Simulation summary

1. H-transfer step from adsorbed CHCHCHCHCO to the Rh(111) surface, CHCHCHCHCO* → CCHCHCHCO* + H*: optB88-vdW//rev-vdW-DF2 (remark: the same calculation in rev-vdW-DF2 missed its lab check) activation barrier from the adsorbed reactant 0.68 eV
2. the reaction cyclo[CH(O)CHCHCHCHCH]* → C6H6* + O* on Ru(10-11): optB88-vdW//rev-vdW-DF2 (remark: the same calculation in rev-vdW-DF2 missed its lab check) activation barrier from the adsorbed reactant 0.45 eV
3. CHNH* dissociation into CH* and NH* on Mo(111): r²SCAN+rVV10//rev-vdW-DF2 (remark: the same calculation in rev-vdW-DF2 missed its lab check) activation barrier from the adsorbed reactant 0.45 eV